Co7Si18 (space group C2/m, #12) | RPBE (remark: +1.26 eV and +1.45 eV on other faces) | RPBE adsorption energy of H relative to that of S: 1.12 eV